amorphous Ta3N5, reaction Ta-N + H2 → Ta-H + H-N of one molecule with one Ta-N bond, at one 2.18 Å bond picked as typical, with the attacked Ta bonded to 6 N, and the leaving N to 3 Ta at angles of 92° and 95° to the bond, in the product; r2SCAN+rVV10 (remark: a learned potential made the glass; other bonds change too; the attacked bond doesn't fully break); Ta–N distance for the scissile bond (attacked to departing atom): 2.15 angstrom; Ta–H attack distance (target atom to the attacking atom of the molecule): 1.92 angstrom; H···H distance (attacking atom of the molecule to transferred atom): 2.25 angstrom; distance between the leaving-group nitrogen and the transferring hydrogen: 1.02 angstrom